Calculated properties

Task: estimate the DFT-r2SCAN result for monoclinic SnGe3Si8 (No. 5).
Answer: effective mass of electrons 0.28 mₑ

Task: estimate the PBE+D3(BJ) result for a two-dimensional (2D) nanosheet of CuI-V (5-layer-thick film).
Answer: effective mass of electrons 0.21 mₑ

Task: estimate the DFT (LDA) result for a two-dimensional (2D) nanosheet of ordered As2Se1.5S1.5.
Answer: effective mass of electrons 0.89 mₑ

Task: estimate the DFT (LDA) result for TiGeSi2N4O2 (P1).
Answer: effective mass of electrons 1.92 mₑ

Q: What does DFT (LDA) give for orthorhombic InAl3AsPSb2 (No. 25)?
A: The effective mass of electrons is 0.13 mₑ.

Q: What does DFT-r2SCAN give for tetragonal Th4O4Se3S (No. 107)?
A: The effective mass of electrons is 0.50 mₑ.

Q: What does optB88-vdW give for In2SeS (P63mc)?
A: The effective mass of electrons is 0.10 mₑ.

Q: What does rev-vdW-DF2 give for orthorhombic ordered GeTe0.5Se0.5 (No. 26) (remark: doubtful)?
A: The effective mass of electrons is 0.25 mₑ.

Task: estimate the DFT (LDA) result for rhombohedral Al7GaTe4Se4 (No. 160).
Answer: effective mass of electrons 0.25 mₑ

Task: estimate the DFT-PBEsol result for tetragonal ordered Na0.5Li0.5H (No. 123).
Answer: effective mass of electrons 0.44 mₑ

Q: What does mBJ give for cubic Sr2SnTiO6 (No. 225)?
A: The effective mass of electrons is 0.47 mₑ.

Q: What does LAK give for a two-dimensional (2D) nanosheet of monoclinic W3S4Se2 (No. 8) (2-layer-thick film) (remark: doubtful)?
A: The effective mass of electrons is 0.35 mₑ.

Q: What does DFT-PBEsol give for monoclinic Al10As2Sb5P3 (No. 6) (remark: doubtful)?
A: The effective mass of electrons is 0.27 mₑ.

Q: What does mBJ give for orthorhombic CaSrZr2O6 (No. 38)?
A: The effective mass of electrons is 0.97 mₑ.

Task: estimate the DFT (LDA) result for cubic Mg4SnSiO8 (No. 216).
Answer: effective mass of electrons 0.34 mₑ

Task: estimate the DFT (LDA) result for monoclinic Sc4AlInN6 (No. 12).
Answer: effective mass of electrons 0.40 mₑ

Task: estimate the DFT-r2SCAN result for SnGeSi6O16 (C2/m).
Answer: effective mass of electrons 0.44 mₑ

Q: What does DFT-PBEsol give for SrCaBa2Zr4O12 (I4/mmm)?
A: The effective mass of electrons is 0.48 mₑ.

Task: estimate the DFT-PBEsol result for rhombohedral InAlO3 (No. 161).
Answer: effective mass of electrons 0.29 mₑ

Task: estimate the DFT-PBEsol result for tetragonal LuTaO4 (No. 141).
Answer: effective mass of electrons 0.52 mₑ

Q: What does rev-vdW-DF2 give for monoclinic WMoSe2Te2 (No. 8)?
A: The effective mass of electrons is 0.51 mₑ.

Q: What does PBE+D3 give for In2GaAsP2 (Cc)?
A: The effective mass of electrons is 0.05 mₑ.

Task: estimate the PBE+D3 result for monoclinic CdMg2Zn2Te5 (No. 6).
Answer: effective mass of electrons 0.11 mₑ

Task: estimate the PBE+D3(BJ) result for Sb8TeSe4S7 (Pm).
Answer: effective mass of electrons 0.32 mₑ

Q: What does PBE+D3(BJ) give for monoclinic Hf2Ti2N4BrCl3 (No. 6) (remark: doubtful)?
A: The effective mass of electrons is 0.52 mₑ.

Q: What does DFT-PBE give for rhombohedral In4Al3GaO12 (No. 146)?
A: The effective mass of electrons is 0.23 mₑ.

Q: What does PBE+D3(BJ) give for a two-dimensional (2D) nanosheet of 3R-WS2 (No. 160) (1L)?
A: The effective mass of electrons is 0.32 mₑ.

Task: estimate the DFT-PBE result for monoclinic CdZnAlGa3O8 (No. 8).
Answer: effective mass of electrons 0.22 mₑ

Task: estimate the DFT-r2SCAN result for monoclinic PbHg2SeTe2 (No. 8).
Answer: effective mass of electrons 0.18 mₑ

Task: estimate the DFT-PBE result for rhombohedral ZrSiC2 (No. 160).
Answer: effective mass of electrons 0.49 mₑ

Q: What does r2SCAN+D3(BJ) give for Hf4TiSnS12 (P-1)?
A: The effective mass of electrons is 0.70 mₑ.

Task: estimate the GLLB-SC result for monoclinic Bi3SbS3Te3 (No. 6).
Answer: effective mass of electrons 0.23 mₑ